DFT results

1. B interstitial within a freestanding 2H-MoTe2 monolayer: rev-vdW-DF2 (remark: not checked against measurements) formation energy of the neutral defect relative to α-B 1.41 eV